Relaxed structures from a DFT study of these cases:
- N on C's site with added H near the interface of nitrided SiO2 on the polar faces of 4H-SiC
- N on C's site near the interface of nitrided SiO2 on the polar faces of 4H-SiC

They can include metastable forms and reference structures, such as a clean host or a free molecule. Learned potentials proposed many of the starting structures, and made any amorphous part.

A periodic cell (C82H3N14O62Si122, charge -1), relaxed in r2SCAN:
283
Lattice="11.0972 0 0 -0.4268 11.089 0 -0.4669 -0.38 26.8402" pbc="T T T"
C 7.986 0.702 0.546
C 2.027 2.062 0.711
C 6.344 6.515 0.749
C 3.288 7.29 0.691
C 0.209 7.949 0.686
C 10.131 2.94 0.799
N 5.008 1.382 0.914
C 1.216 5.061 0.863
N 8.371 8.784 0.875
N 5.406 9.566 0.855
N 2.45 10.252 0.929
N 10.542 10.972 0.889
N 7.098 3.61 0.969
N 4.197 4.292 0.959
N 9.253 5.824 1.003
Si 9.73 1.134 1.315
Si 5.033 7.851 1.275
Si 1.995 8.553 1.333
Si 10.042 9.288 1.292
Si 7.102 10.004 1.258
Si 1.576 0.325 1.363
Si 6.68 1.905 1.358
Si 3.762 2.596 1.359
Si 0.766 3.335 1.431
Si 8.778 4.137 1.439
Si 5.844 4.779 1.437
Si 2.947 5.518 1.43
Si 8.05 7.076 1.406
Si 4.14 10.76 1.361
Si -0.156 6.252 1.474
C 1.577 0.381 3.241
C 9.683 1.133 3.212
C 6.711 1.857 3.242
C 3.716 2.6 3.243
C 5.002 7.767 3.178
C 1.993 8.498 3.219
C 10.119 9.237 3.193
C 7.128 10.028 3.181
C 4.144 10.735 3.238
C 0.748 3.337 3.292
C 8.835 4.088 3.303
C 5.859 4.828 3.301
C 2.885 5.567 3.292
C -0.117 6.289 3.319
C 7.982 7.056 3.278
Si 8.836 10.486 3.848
Si 6.275 0.139 3.887
Si 3.29 0.879 3.881
Si 0.301 1.606 3.895
Si 8.408 2.351 3.897
Si 5.427 3.089 3.901
Si 2.457 3.832 3.917
Si 10.552 4.563 3.932
Si 7.559 5.328 3.926
Si 4.586 6.065 3.906
Si 1.595 6.791 3.92
Si 9.693 7.54 3.908
Si 6.7 8.297 3.86
Si 3.72 8.999 3.85
Si 0.713 9.737 3.863
C 3.296 0.911 5.749
C 3.743 8.975 5.726
C 0.691 9.731 5.733
C 6.262 0.132 5.774
C 0.306 1.603 5.772
C 8.411 2.349 5.791
C 5.435 3.094 5.791
C 2.45 3.843 5.801
C 10.553 4.572 5.811
C 7.56 5.323 5.807
C 4.585 6.059 5.795
C 1.595 6.811 5.796
C 9.689 7.535 5.795
C 6.701 8.279 5.771
C 8.829 10.479 5.756
Si 1.629 0.325 6.4
Si 9.702 1.108 6.393
Si 6.698 1.845 6.414
Si 3.727 2.602 6.405
Si 0.74 3.324 6.409
Si 8.838 4.081 6.41
Si 5.853 4.821 6.423
Si 2.87 5.58 6.415
Si -0.11 6.316 6.411
Si 7.983 7.05 6.419
Si 4.997 7.783 6.407
Si 2.032 8.601 6.432
Si 10.117 9.26 6.403
Si 7.114 10.005 6.402
Si 4.065 10.704 6.418
C 1.532 0.417 8.282
C 9.686 1.103 8.282
C 6.706 1.866 8.315
C 3.733 2.596 8.299
C 0.74 3.342 8.301
C 8.83 4.088 8.288
C 5.849 4.822 8.318
C 2.883 5.559 8.304
C -0.135 6.311 8.297
C 7.981 7.045 8.318
C 4.989 7.782 8.316
C 1.989 8.438 8.339
C 10.127 9.261 8.314
C 7.132 9.99 8.308
Si 2.44 10.229 8.294
C 4.216 10.748 8.32
Si -0.112 -0.101 8.943
Si 7.983 0.627 8.932
Si 5.002 1.36 8.95
Si 2.032 2.075 8.9
Si 10.1 2.834 8.869
Si 7.133 3.591 8.934
Si 4.143 4.323 8.947
Si 1.166 5.1 8.892
Si 9.271 5.805 8.931
Si 6.269 6.551 8.945
Si 8.417 8.775 8.939
Si 3.283 7.279 8.968
Si 0.3 8.02 8.962
Si 5.422 9.501 8.956
C 10.092 2.832 10.727
C 7.993 0.63 10.842
C 2.059 2.04 10.773
C 7.135 3.591 10.84
C 1.169 5.102 10.764
C 9.277 5.805 10.844
C 8.407 8.782 10.846
C -0.083 -0.11 10.861
C 4.971 1.351 10.857
C 4.144 4.335 10.87
C 6.274 6.546 10.852
C 3.276 7.301 10.887
C 0.293 8.039 10.884
C 5.383 9.488 10.869
N 2.418 10.229 11.126
Si 0.74 3.322 11.164
Si 9.721 1.139 11.447
Si 8.868 4.062 11.442
Si 7.99 7.048 11.445
Si 1.614 0.369 11.534
Si 6.696 1.862 11.453
Si 3.705 2.603 11.482
Si 5.865 4.822 11.485
Si 2.843 5.554 11.501
Si -0.111 6.282 11.498
Si 4.987 7.753 11.512
Si 1.99 8.53 11.525
Si 10.114 9.281 11.494
Si 7.107 10.002 11.467
Si 4.103 10.717 11.497
C 0.739 3.325 12.892
C 6.686 1.883 13.328
C 8.001 7.058 13.318
C 9.728 1.171 13.352
C 3.69 2.613 13.4
C 8.903 4.051 13.369
C 5.906 4.832 13.409
C 2.826 5.505 13.448
C 4.971 7.723 13.442
C 1.968 8.48 13.414
C 10.113 9.313 13.412
C 7.112 10.01 13.361
C 4.143 10.714 13.392
C 1.59 0.42 13.534
C -0.126 6.253 13.461
Si 0.359 1.84 13.923
Si 8.41 2.36 13.937
Si 2.214 3.738 13.909
Si -0.373 4.384 13.911
Si 7.664 5.33 13.936
Si 6.26 0.16 13.969
Si 3.335 0.89 14.041
Si 5.426 3.128 14.005
Si 9.679 7.582 13.973
Si 6.703 8.263 13.99
Si 3.688 8.983 13.964
Si 8.807 10.555 13.962
Si 4.554 5.964 14.07
Si 1.568 6.73 14.106
Si 0.717 9.745 14.102
C 0.73 3.309 15.215
H 6.723 8.257 15.473
O 8.395 2.197 15.582
O 7.951 5.449 15.557
O 3.493 8.939 15.592
O 8.561 10.742 15.603
N 6.31 0.412 15.718
O 3.643 0.975 15.67
O 4.554 5.683 15.717
N 9.51 7.771 15.691
N 5.386 3.106 15.773
N 1.631 6.792 15.891
N 0.736 9.429 15.856
Si 7.932 0.761 16.21
Si 5.068 1.468 16.316
H 0.711 3.288 16.304
Si 2.134 8.434 16.319
Si 8.987 6.317 16.448
Si 5.014 4.496 16.745
O 10.355 5.441 16.734
Si -0.624 8.771 16.723
Si 0.609 6.255 17.201
O 6.122 5.169 17.736
O 7.931 0.876 17.792
O 3.914 3.933 17.845
O 8.224 6.771 17.771
O 0.026 7.682 17.755
O 2.59 8.418 17.85
O 4.921 1.523 17.936
O 9.745 9.681 17.851
Si 6.875 6.349 18.538
O 1.164 5.654 18.628
O 5.957 7.677 18.702
O 0.291 0.64 18.826
Si 4.001 2.594 18.767
O 2.52 1.987 18.981
Si 10.01 10.47 19.23
Si 7.627 0.392 19.292
O 6.037 10.341 19.338
Si 2.472 8.852 19.384
O 2.085 10.422 19.403
Si 1.725 0.739 19.581
O 9.011 -0.225 19.813
Si 5.542 8.838 19.755
O 7.432 5.811 19.95
Si 0.683 6.376 20.04
O 3.954 8.777 20.016
O 10.14 6.219 20.126
O 1.436 7.835 20.119
O 7.406 1.74 20.152
O 4.628 2.82 20.23
O -0.377 9.806 20.568
Si 8.804 5.525 20.763
O 8.925 3.896 20.878
O 1.403 0.871 21.178
O 6.238 8.444 21.152
Si 7.917 2.711 21.357
O 1.188 5.642 21.398
Si 5.126 2.617 21.752
Si 0.206 10.673 21.837
O 6.546 3.386 21.921
O 5.437 1.072 22.153
O 8.573 6.149 22.225
O 7.59 10.428 22.166
O 8.655 1.835 22.505
Si 6.605 9.205 22.514
O 10.52 0.035 22.782
O 3.976 3.115 22.754
O 1.266 9.906 22.793
Si 8.966 0.326 23.014
Si 1.288 5.78 23.003
O 5.302 9.807 23.248
O 2.341 6.924 23.438
Si 5.279 0.239 23.535
Si 7.728 6.611 23.502
O 7.337 8.166 23.465
O 1.829 4.372 23.554
O 6.395 5.706 23.656
O -0.106 6.125 23.731
O 3.717 0.23 23.862
Si 3.181 3.659 24.044
Si 2.036 10.36 24.156
O 8.616 0.004 24.576
O 4.589 7.314 24.674
O 6.142 0.868 24.771
O 4.202 4.678 24.772
Si 5.297 5.86 24.826
O 8.633 6.529 24.814
Si 2.992 7.522 24.785
O 2.579 9.06 24.919
O 1.5 0.132 25.114
O 2.645 2.527 25.064
Si 10.125 6.046 25.102
O -0.057 2.155 25.202
O 8.271 2.361 25.343
Si 7.599 0.862 25.525
O 9.98 4.461 25.45
Si 1.418 1.651 25.685
Si 9.733 2.906 25.826
O 2.53 6.699 26.109
O -0.286 7.143 26.112
O 6.136 5.862 26.196
H 0.795 4.688 26.613

A periodic cell (C82H3N14O62Si122, charge -1), relaxed in r2SCAN:
283
Lattice="11.0972 0 0 -0.4268 11.089 0 -0.4669 -0.38 26.8402" pbc="T T T"
C 7.989 0.707 0.542
C 2.031 2.064 0.712
C 3.29 7.294 0.697
C 0.212 7.954 0.689
C 10.132 2.945 0.795
C 6.343 6.521 0.757
N 5.009 1.383 0.922
C 1.219 5.064 0.863
N 8.379 8.791 0.886
N 5.408 9.571 0.864
N 2.454 10.254 0.939
N 10.547 10.976 0.895
N 7.098 3.614 0.968
N 4.196 4.291 0.971
N 9.255 5.83 1.004
Si 9.732 1.14 1.309
Si 5.031 7.859 1.287
Si 1.998 8.556 1.337
Si 10.05 9.294 1.3
Si 7.107 10.012 1.257
Si 1.581 0.329 1.363
Si 6.684 1.908 1.354
Si 3.762 2.594 1.365
Si 0.767 3.338 1.427
Si 8.78 4.142 1.433
Si 5.845 4.782 1.44
Si 2.947 5.521 1.431
Si 8.053 7.081 1.406
Si 4.143 10.763 1.365
Si -0.153 6.256 1.47
C 1.583 0.383 3.248
C 9.687 1.139 3.209
C 6.714 1.862 3.241
C 4.997 7.779 3.199
C 1.997 8.503 3.23
C 10.13 9.245 3.209
C 7.132 10.034 3.182
C 4.146 10.739 3.249
C 3.717 2.597 3.257
C 0.749 3.339 3.289
C 8.835 4.094 3.296
C 5.86 4.833 3.301
C 2.885 5.571 3.294
C -0.114 6.294 3.317
C 7.984 7.061 3.276
Si 8.84 10.493 3.846
Si 6.28 0.146 3.881
Si 3.291 0.875 3.895
Si 0.304 1.608 3.885
Si 8.411 2.359 3.892
Si 5.43 3.095 3.903
Si 2.457 3.835 3.915
Si 10.551 4.567 3.925
Si 7.561 5.334 3.926
Si 4.587 6.067 3.909
Si 1.596 6.795 3.917
Si 9.694 7.543 3.909
Si 6.705 8.302 3.862
Si 3.713 9.012 3.87
Si 0.727 9.744 3.879
C 8.838 10.486 5.747
C 6.28 0.144 5.779
C 3.294 0.88 5.786
C 0.304 1.608 5.77
C 8.417 2.357 5.781
C 5.436 3.099 5.787
C 2.451 3.84 5.792
C 10.553 4.575 5.797
C 7.561 5.329 5.803
C 4.585 6.068 5.79
C 1.594 6.803 5.805
C 9.693 7.542 5.789
C 6.702 8.287 5.765
C 3.716 9.011 5.774
C 0.732 9.742 5.773
Si 1.586 0.375 6.403
Si 9.694 1.114 6.394
Si 6.712 1.867 6.418
Si 3.731 2.609 6.416
Si 0.738 3.336 6.402
Si 8.839 4.091 6.413
Si 5.855 4.83 6.429
Si 2.88 5.569 6.423
Si -0.123 6.31 6.418
Si 7.985 7.054 6.425
Si 5.002 7.788 6.417
Si 2.014 8.527 6.442
Si 10.118 9.264 6.409
Si 7.133 10.003 6.406
Si 4.145 10.736 6.416
C 1.59 0.372 8.283
C 9.695 1.107 8.269
C 6.714 1.871 8.302
C 3.736 2.614 8.289
C 0.737 3.335 8.267
C 8.835 4.096 8.281
C 5.85 4.828 8.312
C 2.881 5.572 8.29
C -0.124 6.317 8.284
C 7.99 7.048 8.312
C 5.002 7.782 8.297
C 10.119 9.266 8.292
C 7.13 9.999 8.296
C 4.145 10.737 8.311
C 2.016 8.539 8.35
Si -0.112 -0.106 8.931
Si 7.991 0.633 8.933
Si 5.005 1.381 8.941
Si 2.036 2.094 8.89
Si 10.1 2.842 8.87
Si 7.137 3.603 8.943
Si 1.165 5.089 8.887
Si 8.416 8.776 8.942
Si 5.421 9.497 8.94
Si 4.143 4.34 8.972
Si 9.283 5.811 8.959
Si 6.28 6.553 8.95
Si 3.298 7.289 8.963
Si 0.293 8.035 8.96
Si 2.443 10.268 8.981
C 2.045 2.082 10.747
C 10.087 2.831 10.718
C 1.158 5.063 10.722
C -0.078 -0.101 10.833
C 7.998 0.632 10.826
C 5.008 1.38 10.83
C 7.142 3.605 10.832
C 6.285 6.552 10.843
C 3.335 7.255 10.828
C 0.22 8.036 10.826
C 8.408 8.787 10.835
C 5.388 9.496 10.836
N 2.487 10.447 10.767
C 4.137 4.338 10.87
C 9.294 5.799 10.851
Si 0.731 3.333 11.161
Si 9.723 1.141 11.436
Si 6.709 1.883 11.437
Si 8.874 4.074 11.441
Si 8.009 7.039 11.442
Si 4.119 10.747 11.43
Si 1.626 0.398 11.467
Si 3.709 2.618 11.458
Si 5.853 4.827 11.48
Si 2.769 5.583 11.547
Si 4.985 7.754 11.49
Si 10.121 9.283 11.477
Si 7.108 10.002 11.45
Si -0.023 6.279 11.552
Si 1.833 7.89 11.721
C 0.734 3.327 12.889
C 9.724 1.157 13.334
C 6.681 1.878 13.306
C 7.994 7.055 13.311
C 7.101 10.004 13.336
C 4.116 10.703 13.32
C 3.69 2.595 13.367
C 8.896 4.035 13.361
C 5.907 4.828 13.401
C 4.959 7.718 13.415
C 10.111 9.301 13.394
C 1.602 0.4 13.456
C 2.844 5.46 13.494
C -0.167 6.221 13.516
C 1.962 8.497 13.454
Si 6.242 0.154 13.924
Si 0.361 1.821 13.888
Si 8.403 2.348 13.921
Si 2.218 3.716 13.915
Si -0.386 4.367 13.927
Si 7.666 5.324 13.931
Si 3.677 8.981 13.936
Si 8.8 10.541 13.943
Si 3.33 0.878 13.989
Si 5.417 3.124 13.984
Si 9.671 7.565 13.978
Si 6.69 8.257 13.969
Si 4.556 5.952 14.075
Si 1.56 6.708 14.057
Si 0.717 9.742 14.08
C 0.73 3.253 15.211
H 6.703 8.263 15.451
O 3.626 0.957 15.622
O 8.377 2.179 15.565
O 7.951 5.447 15.553
O 3.508 8.94 15.571
O 8.538 10.725 15.582
N 6.282 0.399 15.677
O 4.606 5.708 15.729
N 9.499 7.78 15.694
N 5.366 3.098 15.753
N 0.736 9.433 15.838
N 1.634 6.781 15.89
Si 7.905 0.741 16.18
Si 5.042 1.457 16.282
H 0.712 3.207 16.3
Si 2.14 8.422 16.285
Si 8.992 6.315 16.442
Si 5.024 4.493 16.737
O 10.356 5.44 16.741
Si -0.616 8.772 16.714
Si 0.616 6.259 17.191
O 7.895 0.854 17.765
O 3.916 3.932 17.834
O 6.135 5.135 17.75
O 8.224 6.759 17.77
O 0.022 7.683 17.754
O 2.585 8.438 17.826
O 9.754 9.69 17.841
O 4.89 1.506 17.904
Si 6.876 6.334 18.534
O 1.161 5.656 18.629
Si 3.993 2.588 18.745
O 5.95 7.659 18.7
O 0.28 0.655 18.834
O 2.508 1.997 18.975
Si 10.005 10.475 19.22
Si 7.614 0.381 19.27
O 6.029 10.329 19.334
Si 2.464 8.858 19.359
O 2.077 10.429 19.399
Si 1.719 0.746 19.576
Si 5.53 8.825 19.743
O 9.001 -0.224 19.797
O 7.43 5.819 19.959
Si 0.68 6.385 20.028
O 3.942 8.774 20.002
O 7.397 1.733 20.131
O 10.138 6.224 20.134
O 1.43 7.846 20.109
O 4.624 2.798 20.213
O -0.387 9.814 20.567
Si 8.805 5.52 20.758
O 8.924 3.888 20.86
O 1.407 0.874 21.178
O 6.217 8.437 21.15
Si 7.912 2.706 21.331
O 1.189 5.658 21.395
Si 5.124 2.614 21.733
Si 0.203 10.678 21.829
O 6.543 3.383 21.901
O 5.437 1.072 22.152
O 8.579 6.119 22.235
O 7.596 10.414 22.156
O 8.641 1.83 22.489
Si 6.602 9.198 22.504
O 3.981 3.12 22.745
O 10.521 0.044 22.782
O 1.259 9.909 22.795
Si 8.964 0.324 22.997
Si 1.29 5.786 22.995
O 5.313 9.81 23.257
O 2.346 6.924 23.443
Si 5.28 0.24 23.532
O 1.829 4.376 23.548
Si 7.73 6.603 23.498
O 7.335 8.156 23.453
O 6.398 5.698 23.668
O -0.099 6.133 23.736
O 3.718 0.228 23.863
Si 3.183 3.662 24.032
Si 2.034 10.361 24.152
O 8.611 0.009 24.564
O 4.59 7.319 24.683
O 6.136 0.876 24.774
O 4.198 4.68 24.774
Si 5.295 5.862 24.828
O 8.634 6.536 24.817
Si 2.993 7.527 24.787
O 2.575 9.062 24.924
O 1.506 0.134 25.121
O 2.649 2.532 25.06
Si 10.126 6.054 25.098
O -0.052 2.161 25.204
O 8.273 2.367 25.341
Si 7.599 0.868 25.512
O 9.983 4.469 25.454
Si 1.425 1.654 25.68
Si 9.736 2.912 25.819
O 2.533 6.707 26.118
O -0.284 7.15 26.117
O 6.127 5.868 26.205
H 0.797 4.691 26.613

A periodic cell (C82H3N14O62Si122, net moment 1 μB), relaxed in r2SCAN:
283
Lattice="11.0972 0 0 -0.4268 11.089 0 -0.4669 -0.38 26.8402" pbc="T T T"
C 7.987 0.701 0.549
C 2.028 2.059 0.717
C 3.288 7.288 0.697
C 0.21 7.948 0.69
C 10.131 2.939 0.801
C 6.343 6.514 0.756
N 5.007 1.378 0.926
C 1.217 5.058 0.868
N 8.375 8.785 0.887
N 5.407 9.566 0.867
N 2.451 10.25 0.943
N 10.544 10.97 0.9
N 7.097 3.607 0.975
N 4.196 4.286 0.973
N 9.252 5.823 1.01
Si 9.73 1.134 1.313
Si 5.03 7.851 1.28
Si 1.995 8.551 1.336
Si 10.046 9.288 1.297
Si 7.104 10.006 1.258
Si 1.578 0.324 1.365
Si 6.682 1.902 1.357
Si 3.76 2.59 1.364
Si 0.766 3.332 1.43
Si 8.778 4.135 1.437
Si 5.844 4.777 1.439
Si 2.946 5.515 1.43
Si 8.05 7.075 1.407
Si 4.14 10.758 1.365
Si -0.156 6.25 1.472
C 9.685 1.133 3.217
C 6.712 1.856 3.247
C 4.997 7.77 3.195
C 1.994 8.497 3.232
C 10.125 9.238 3.209
C 7.13 10.027 3.188
C 1.579 0.378 3.253
C 3.715 2.593 3.258
C 0.748 3.334 3.296
C 8.834 4.087 3.304
C 5.858 4.827 3.306
C 2.885 5.564 3.298
C -0.117 6.287 3.322
C 7.982 7.056 3.282
C 4.143 10.733 3.251
Si 8.838 10.486 3.849
Si 6.278 0.139 3.884
Si 3.289 0.872 3.892
Si 0.301 1.605 3.892
Si 8.409 2.351 3.895
Si 5.427 3.088 3.902
Si 2.456 3.829 3.917
Si 10.55 4.561 3.928
Si 7.559 5.327 3.925
Si 4.585 6.063 3.908
Si 1.594 6.787 3.915
Si 9.692 7.538 3.908
Si 6.7 8.296 3.862
Si 3.715 9.003 3.863
Si 0.72 9.737 3.874
C 6.271 0.135 5.782
C 3.294 0.886 5.781
C 0.304 1.605 5.781
C 8.413 2.349 5.79
C 5.434 3.093 5.794
C 2.449 3.837 5.803
C 10.552 4.569 5.809
C 7.559 5.323 5.808
C 4.583 6.061 5.798
C 1.592 6.798 5.802
C 9.69 7.536 5.797
C 6.698 8.28 5.774
C 3.723 8.993 5.764
C 0.715 9.734 5.767
C 8.835 10.479 5.758
Si 1.602 0.352 6.401
Si 9.695 1.108 6.394
Si 6.705 1.854 6.415
Si 3.729 2.601 6.41
Si 0.739 3.33 6.409
Si 8.836 4.082 6.409
Si 5.854 4.822 6.422
Si 2.875 5.569 6.415
Si -0.121 6.308 6.411
Si 7.981 7.049 6.419
Si 4.997 7.783 6.414
Si 2.018 8.546 6.427
Si 10.117 9.258 6.409
Si 7.125 10 6.404
Si 4.113 10.72 6.415
C 1.559 0.392 8.287
C 9.688 1.103 8.28
C 6.707 1.865 8.312
C 3.734 2.601 8.299
C 0.739 3.34 8.299
C 8.831 4.087 8.287
C 5.85 4.822 8.316
C 2.882 5.561 8.301
C -0.134 6.309 8.294
C 7.982 7.045 8.318
C 4.992 7.78 8.316
C 1.998 8.473 8.333
C 10.123 9.261 8.313
C 7.131 9.992 8.306
C 4.18 10.738 8.319
Si 2.437 10.233 8.665
Si -0.119 -0.102 8.939
Si 7.985 0.628 8.933
Si 5.004 1.368 8.944
Si 2.033 2.083 8.896
Si 10.097 2.836 8.87
Si 7.133 3.593 8.936
Si 4.146 4.327 8.948
Si 1.166 5.099 8.892
Si 9.269 5.805 8.933
Si 6.273 6.548 8.946
Si 8.414 8.773 8.94
Si 3.289 7.275 8.962
Si 0.292 8.017 8.956
Si 5.427 9.497 8.951
C 10.091 2.833 10.725
C 7.993 0.63 10.839
C 4.975 1.356 10.845
C 2.058 2.046 10.763
C 7.136 3.594 10.838
C 1.169 5.104 10.76
C 9.276 5.805 10.842
C 6.275 6.547 10.849
C 8.408 8.781 10.842
C -0.086 -0.108 10.852
C 4.146 4.336 10.866
C 3.278 7.297 10.875
C 0.29 8.037 10.871
C 5.389 9.487 10.857
N 2.422 10.231 10.974
Si 0.737 3.327 11.161
Si 9.718 1.142 11.447
Si 8.868 4.063 11.445
Si 7.99 7.048 11.447
Si 1.599 0.387 11.519
Si 6.7 1.867 11.451
Si 3.706 2.608 11.479
Si 5.866 4.823 11.488
Si 2.843 5.55 11.501
Si -0.114 6.278 11.498
Si 4.989 7.751 11.509
Si 1.985 8.508 11.506
Si 10.112 9.28 11.491
Si 7.112 10.002 11.465
Si 4.127 10.725 11.478
C 0.739 3.328 12.887
C 9.728 1.17 13.348
C 6.684 1.884 13.321
C 7.999 7.059 13.314
C 3.69 2.615 13.389
C 8.903 4.051 13.368
C 5.906 4.833 13.406
C 2.826 5.508 13.441
C 4.97 7.724 13.433
C 1.969 8.495 13.383
C 10.111 9.313 13.402
C 7.108 10.009 13.354
C 4.131 10.713 13.361
C 1.597 0.414 13.501
C -0.126 6.255 13.455
Si 0.359 1.84 13.912
Si 8.408 2.359 13.938
Si 2.215 3.739 13.906
Si -0.373 4.383 13.912
Si 7.664 5.332 13.938
Si 3.687 8.984 13.948
Si 6.255 0.162 13.958
Si 3.335 0.893 14.025
Si 5.426 3.13 14.006
Si 9.676 7.584 13.972
Si 6.701 8.264 13.988
Si 8.802 10.554 13.96
Si 4.554 5.963 14.071
Si 1.568 6.735 14.098
Si 0.715 9.746 14.089
C 0.736 3.301 15.209
H 6.716 8.261 15.47
O 3.638 0.969 15.649
O 8.388 2.191 15.578
O 7.955 5.454 15.554
O 3.486 8.951 15.571
O 8.552 10.738 15.596
N 6.298 0.408 15.703
O 4.551 5.681 15.712
N 9.506 7.779 15.684
N 5.38 3.104 15.768
N 0.736 9.435 15.836
N 1.635 6.804 15.877
Si 7.921 0.754 16.209
Si 5.058 1.466 16.311
H 0.719 3.275 16.299
Si 2.134 8.445 16.314
Si 8.989 6.323 16.448
Si 5.014 4.497 16.749
O 10.362 5.449 16.715
Si -0.624 8.781 16.715
Si 0.614 6.262 17.194
O 6.128 5.174 17.726
O 0.033 7.692 17.739
O 7.912 0.869 17.787
O 3.917 3.933 17.845
O 8.226 6.776 17.769
O 2.596 8.429 17.84
O 9.755 9.695 17.841
O 4.907 1.518 17.927
Si 6.877 6.351 18.539
O 1.166 5.661 18.618
O 5.956 7.677 18.702
O 0.284 0.652 18.834
Si 3.997 2.592 18.769
O 2.514 1.993 18.98
Si 10.01 10.475 19.231
Si 7.619 0.387 19.294
O 6.027 10.341 19.339
Si 2.47 8.858 19.379
O 2.078 10.426 19.39
Si 1.722 0.743 19.584
O 9.003 -0.237 19.804
Si 5.537 8.836 19.757
O 7.436 5.81 19.947
Si 0.685 6.377 20.038
O 3.948 8.776 20.013
O 7.409 1.739 20.149
O 10.143 6.216 20.122
O 1.431 7.839 20.106
O 4.63 2.811 20.23
O -0.377 9.809 20.567
Si 8.807 5.521 20.762
O 8.928 3.893 20.875
O 1.411 0.867 21.183
O 6.233 8.443 21.154
Si 7.919 2.711 21.354
O 1.194 5.649 21.397
Si 5.129 2.616 21.752
Si 0.207 10.671 21.839
O 6.549 3.386 21.918
O 5.44 1.071 22.157
O 8.576 6.143 22.226
O 7.591 10.426 22.165
O 8.654 1.834 22.506
Si 6.605 9.204 22.515
O 10.522 0.037 22.783
O 3.982 3.116 22.757
O 1.264 9.902 22.798
Si 8.967 0.325 23.01
Si 1.294 5.78 23.002
O 5.306 9.807 23.255
O 2.349 6.92 23.444
Si 5.279 0.237 23.537
Si 7.73 6.61 23.5
O 7.34 8.164 23.464
O 1.831 4.37 23.553
O 6.397 5.705 23.664
O -0.099 6.126 23.734
O 3.716 0.227 23.866
Si 3.184 3.659 24.044
Si 2.036 10.356 24.159
O 8.617 0.006 24.575
O 4.591 7.316 24.695
O 6.138 0.868 24.779
O 4.201 4.679 24.781
Si 5.298 5.86 24.831
O 8.636 6.529 24.815
Si 2.994 7.522 24.791
O 2.576 9.058 24.93
O 1.504 0.129 25.123
O 2.648 2.53 25.071
Si 10.127 6.048 25.099
O -0.055 2.154 25.208
O 8.27 2.364 25.349
Si 7.598 0.863 25.519
O 9.984 4.464 25.46
Si 1.422 1.65 25.683
Si 9.734 2.908 25.824
O 2.527 6.7 26.119
O -0.285 7.143 26.119
O 6.135 5.859 26.206
H 0.794 4.685 26.618
